At the r²SCAN level, hexagonal AlTa2B in P63/mmc, hexagonal shows a bare Drude plasma energy of 4.24 eV, an energy of the lowest plasmon mode of 20.60 eV, a solar absorptance α_s (opaque) of 49 %, a fraction of daylight transmitted by a 10-nm-thick film of 31 %, a spectral width of the hyperbolic regime of 0.00 eV and an average interband contribution to Im(ε) in the 800–2500 nm range of 23. At the r²SCAN level, tetragonal Zn3Ti5 in P4/mmm, tetragonal (remark: metallic, and in good metals electrons carry most of the heat) shows a B/G ratio of 2.24, a longitudinal speed of sound of 5.81 km/s, a shear sound velocity of 3.07 km/s, an average elastic wave velocity v_m of 3.43 km/s, a θ_D of 406 K and a minimum lattice thermal conductivity of 1.1 W/m-K. According to HSE, triclinic PrRbHP3O10 in P-1, triclinic (remark: 4f levels left out) has a calculated bandgap energy of 7.3 eV. According to r²SCAN+rVV10, tetragonal NaK5O2Se in P4/mmm, tetragonal has an energy above hull (E_hull) of 50 meV atom⁻¹, a cohesive energy of the solid of 2.79 eV atom⁻¹ and a ρ of 2.10 g/cm³. According to HSE, hexagonal BaCoCO3F2 in P63, hexagonal has a calculated direct band gap of 5.10 eV. At the r²SCAN level, tetragonal IrMg3Sr in P4/nmm, tetragonal shows a Sr 4d projected DOS at the Fermi level (states/eV per Sr atom) of 0.87 and an Ir 5d projected DOS at the Fermi level (states/eV per Ir atom) of 0.15. According to r²SCAN, tetragonal Ga3Pt4NiLa2 in P-4m2, tetragonal has a density of states at the Fermi level with spin-orbit coupling of 0.52 per eV per atom. At the r²SCAN level, La8CoPdPt2 in P2/m shows a La 5d projected DOS at the Fermi level (states/eV per La atom) of 0.77, a La 4f projected DOS at the Fermi level (states/eV per La atom) of 0.081, a Co 3d projected DOS at the Fermi level (states/eV per Co atom) of 0.28, a Pd 4d projected DOS at the Fermi level (states/eV per Pd atom) of 0.10 and a Pt 5d projected DOS at the Fermi level (states/eV per Pt atom) of 0.089. According to r²SCAN, BaPtGe2 in Cmcm has a Bader partial charge averaged over Ba sites of 1.27 e, a Bader partial charge averaged over Pt sites of -1.09 e and a Bader partial charge averaged over Ge sites of -0.09 e. At the r²SCAN level, the 193Ir Mössbauer spectrum of La2Ir5Ge4 in Fmmm shows a mean isomer shift δ with respect to metallic iridium of -0.38 mm/s. According to r²SCAN, VWN in P4/nmm has a V 3d projected DOS at the Fermi level (states/eV per V atom) of 0.64, a W 5d projected DOS at the Fermi level (states/eV per W atom) of 0.48 and a N 2p projected DOS at the Fermi level (states/eV per N atom) of 0.065. According to r²SCAN+U, Na2NiMn2O6 in C2/m has a Curie–Weiss θ of -31 K. At the r²SCAN level, tetragonal In2Ir4CaGe4 in I-42m, tetragonal shows a density of states at the Fermi level with spin-orbit coupling of 0.01 per eV per atom. According to r²SCAN, orthorhombic Pt4Mg3Sc in Pmma, orthorhombic has a main component V_zz of the EFG tensor at Sc of 1.51 ×10²¹ V/m², a η_Q(Sc) of 0.58, a magnitude of the Sc quadrupole coupling constant of 8.04 MHz and a highest pure quadrupole resonance frequency of scandium of 1.66 MHz. According to r²SCAN+rVV10, monoclinic C6H16Cl2N2O3 in P21, monoclinic has a 46 component of the elastic stiffness tensor in Voigt notation of -0.7 GPa. At the r²SCAN level, Sc6Cu5Zn in Cmmm shows an interband part of Im ε(ω) at a photon energy of 3 eV of 8.8 and an interband part of Im ε(ω) at a photon energy of 5 eV of 9.1. According to r²SCAN+rVV10, triclinic C11H19Cl2NO3RuS2 in P-1, triclinic has a calculated direct band gap of 1.29 eV. At the r²SCAN+rVV10 shifted to the HSE06 gap level, triclinic C4H18N2O9P2Zn in P-1, triclinic shows a refractive index n (λ → ∞) of 1.55, an ion-clamped dielectric constant of 2.39, an index of refraction at 589 nm of 1.56, a long-wavelength birefringence of 0.021, a birefringence (λ = 589 nm) of 0.022 and an Abbe no. of 81. According to r²SCAN, 119Sn Mössbauer spectroscopy of tetragonal SnAu2Ca3 in P4/mmm, tetragonal has a Sn isomer shift relative to CaSnO3 or SnO2 of 2.22 mm/s, a ΔE_Q(Sn) of 1.40 mm/s, a main component V_zz of the EFG tensor at Sn of -16.9 ×10²¹ V/m² and a η_Q(Sn) of 0.00. According to HSE, monoclinic Pu2LiKCl8 in P2/m, monoclinic has a calculated bandgap energy of 3.6 eV. According to r²SCAN, V2CoPt6 in Fmmm (remark: metallic, and in good metals electrons carry most of the heat) has a B/G ratio of 2.39, a longitudinal speed of sound of 4.63 km/s, a shear sound velocity of 2.40 km/s, an average elastic wave velocity v_m of 2.69 km/s, a θ_D of 329 K and a minimum lattice thermal conductivity of 0.89 W/m-K. According to r²SCAN, orthorhombic Be5Co6Ge in Cmmm, orthorhombic has a V/N of 9 Å³ per atom. According to HSE, tetragonal FeMnYSi2 in I-4m2, tetragonal has a calculated bandgap energy of 0.0 eV. According to r²SCAN+U, GeMoO4 in I41md has a m_e* of 0.93 m_0. According to r²SCAN, orthorhombic PtLi2PoO6 in Pnn2, orthorhombic has a number of 5d electrons per platinum atom in filled states of 7.5, a DOS-weighted average of E − E_VBM over occupied Pt 5d states of -3.95 eV, a number of 6p electrons per polonium atom in filled states of 1.4, a DOS-weighted average of E − E_VBM over occupied Po 6p states of -5.47 eV, a number of 2p electrons per oxygen atom in filled states of 5.0 and a DOS-weighted average of E − E_VBM over occupied O 2p states of -3.20 eV. According to r²SCAN+rVV10, monoclinic ScCu2Te3 in C2/m, monoclinic has a 44 component of the elastic stiffness tensor in Voigt notation of 21.5 GPa, a 55 component of the elastic stiffness tensor in Voigt notation of 19.9 GPa, a 66 component of the elastic stiffness tensor in Voigt notation of 21.5 GPa, a 15 component of the elastic stiffness tensor in Voigt notation of 10.6 GPa, a 25 component of the elastic stiffness tensor in Voigt notation of 3.7 GPa and a 35 component of the elastic stiffness tensor in Voigt notation of 3.7 GPa. According to HSE, triclinic EuBO3 has a calculated bandgap energy of 2.8 eV. At the r²SCAN+rVV10 level, monoclinic C8H18N8O4S2 in P21/c, monoclinic shows a hole effective mass along the c axis of 2.1 m_0 and a b-axis hole effective mass of 11 m_0. At the r²SCAN + spin-orbit coupling level, orthorhombic BiSO4F in Pnma, orthorhombic shows a SOC-induced valence-band spin splitting of 0.00 meV, a VB spin-splitting coefficient α of 0.00 eV Å, a conduction-band spin splitting of 0.00 meV and a conduction-band spin-splitting coefficient α of 0.00 eV Å. According to r²SCAN+U, monoclinic Cr2InFeO8 in C2/m, monoclinic has a number of 3d electrons per chromium atom in filled states of 3.9, a DOS-weighted average of E − E_VBM over occupied Cr 3d states of -5.05 eV, a number of 2p electrons per oxygen atom in filled states of 4.8 and a DOS-weighted average of E − E_VBM over occupied O 2p states of -4.37 eV. At the r²SCAN level, orthorhombic Sn4Ni4Sc3 in Immm, orthorhombic shows a Sc 3d projected DOS at the Fermi level (states/eV per Sc atom) of 0.77, a Ni 3d projected DOS at the Fermi level (states/eV per Ni atom) of 0.59, a Sn 5s projected DOS at the Fermi level (states/eV per Sn atom) of 0.021 and a Sn 5p projected DOS at the Fermi level (states/eV per Sn atom) of 0.26. According to r²SCAN+U shifted to the HSE06 gap, Li2CePuF8 in I-4 has a direct absorption onset at α = 1 μm⁻¹ of 4.36 eV, a calculated energy difference ΔE (absorption onset minus band gap) of 0.65 eV, a direct absorption onset at α = 10 μm⁻¹ of 6.88 eV, a direct absorption coefficient at 589 nm of 0.00 per μm and a maximum theoretical PV efficiency for a 0.5-micrometer-thick absorber (direct absorption only) of 0.1 %.